DFT-PBEsol gives InZnTi2 (P4/mmm) a ρ of 6.89 g/cm3, a decomposition energy ΔE_d (compound minus competing phases) of 2 meV atom⁻¹ and a D(E_F) of 1.00 per eV per atom. DFT-r2SCAN gives CuZn2AlSe4 (I-42m) a ρ of 5.03 g/cm3, a decomposition energy ΔE_d (compound minus competing phases) of 0 meV atom⁻¹ and a cohesive energy (E_coh) of 3.37 eV atom⁻¹. r2SCAN+U gives Sr2CrO5 (C2/m) a ρ of 3.95 g/cm3 and a decomposition energy ΔE_d (compound minus competing phases) of 61 meV atom⁻¹. vdW-DF-cx predicts that AuSr2Sb (Fm-3m) has a ρ of 6.97 g/cm3 and a decomposition energy ΔE_d (compound minus competing phases) of -14 meV atom⁻¹. DFT-r2SCAN predicts that CeNbO4 (I41/a) has a ρ of 5.96 g/cm3, a decomposition energy ΔE_d (compound minus competing phases) of -72 meV atom⁻¹ and a cohesive energy (E_coh) of 7.01 eV atom⁻¹. r2SCAN+rVV10 predicts that Ca3SbN (Pm-3m) has a ρ of 3.78 g/cm3, a decomposition energy ΔE_d (compound minus competing phases) of -136 meV atom⁻¹ and a cohesive energy (E_coh) of 4.18 eV atom⁻¹. DFT-r2SCAN predicts that AlGaZnS4 (I-4) has a ρ of 3.29 g/cm3, a decomposition energy ΔE_d (compound minus competing phases) of 3 meV atom⁻¹ and a cohesive energy (E_coh) of 3.86 eV atom⁻¹. DFT-r2SCAN gives Sc5S7 (C2/m) a ρ of 3.22 g/cm3, a decomposition energy ΔE_d (compound minus competing phases) of 51 meV atom⁻¹, a cohesive energy (E_coh) of 5.56 eV atom⁻¹ and a D(E_F) of 0.17 per eV per atom. DFT-r2SCAN gives Zn3Mo2O9 (Cmcm) (no spin) a ρ of 4.25 g/cm3 and a cohesive energy (E_coh) of 4.87 eV atom⁻¹. DFT-r2SCAN gives strontium azide (Fddd) a ρ of 2.73 g/cm3, a decomposition energy ΔE_d (compound minus competing phases) of 60 meV atom⁻¹ and a cohesive energy (E_coh) of 4.59 eV atom⁻¹. In experiments on Sr(N3)2 (Fddd), the density is 2.73 g/cm³. DFT-r2SCAN predicts that Al2Sr3P4 (C2/c) has a ρ of 3.26 g/cm3, a decomposition energy ΔE_d (compound minus competing phases) of -48 meV atom⁻¹ and a cohesive energy (E_coh) of 4.09 eV atom⁻¹. DFT-r2SCAN predicts that Mn2Fe3Al3 (Immm) has a ρ of 5.66 g/cm3, a decomposition energy ΔE_d (compound minus competing phases) of 63 meV atom⁻¹, a cohesive energy (E_coh) of 4.10 eV atom⁻¹ and a D(E_F) of 0.48 per eV per atom.